| Formula | Space group | Functional | Remark | net magnetization [Bohr magnetons per atom] |
|---|---|---|---|---|
| cubic trirubidium antimonide | No. 225 | r2SCAN | - | 0.0 |
| K$_{2}$FeSe$_{2}$ | No. 72 | r2SCAN | - | 0.0 |
| KNiCl3 | P63/mmc | r²SCAN+U+rVV10 | - | 0.0 |
| Sr2MnFeAs2F2 | P42/nmc | r2SCAN | the magnetic order is undecided | 0.1 |